With r²SCAN+rVV10, we obtain for NaAlC2N4 in No. 62 a net moment of 0.00 μB/atom. With DD-r²SCANH with spin-orbit coupling, we obtain for Ga3CsS5 in No. 14 a calculated band gap of 4.90 eV. Calculations on CaWON2 in Pna21 with rev-vdW-DF2 yield a calculated least direct gap of 0.99 eV. With DFT-r2SCAN, we obtain for Re4Mo3W in No. 25 a bulk modulus of 332 GPa. With r²SCAN+rVV10, we obtain for a CdMgI4(211) slab in No. 82 a surface energy of 0.32 J/m2. Calculations on Rb2Si4O9 in No. 2 with r²SCAN0 yield a calculated least direct gap of 7.08 eV, a density of 2.76 g/cm³ and an energy above competing phases of 24 meV/atom. When Rb2Si4O9 (amorphous) is measured, the density is 2.862 g/cm³. With r²SCAN+U, we obtain for MoCu3O6 in No. 206 a net moment of 0.00 μB/atom. Calculations on GaCsP2 in No. 4 (temperature: 900, bands: hse06, carriers: holes, doping: 19) with AMSET without the carriers' screening of phonons (r²SCAN's bands fitted to HSE06's, with spin-orbit coupling) yield a Seebeck coefficient with 10¹⁹ holes per cm³ at 900 K by AMSET of 648 μV/K, a peak power factor with holes at 900 K by AMSET of 12.5 μW/(cm K²), a peak power factor with holes at 900 K by AMSET along the best axis of 18.4 μW/(cm K²), a ratio of the best axis's peak power factor with holes at 900 K by AMSET to the worst axis's at that doping of 7.5 and a peak figure of merit with holes at 900 K for an assumed lattice of 0.89. Calculations on a Sn5P12S5(10-2) slab in No. 4 with r²SCAN+rVV10 yield a surface energy of 0.41 J/m2. With DFT-HSE06, we obtain for ThZn3Ag2Te2O12 in No. 142 a calculated least direct gap of 2.44 eV. Calculations on a Ga3N2O2F11(001) slab in No. 12 with r²SCAN+rVV10 yield a surface energy of 0.57 J/m2. Calculations on TlSbSe2 in P21/c with r²SCAN+rVV10 yield a net moment of 0.00 μB/atom.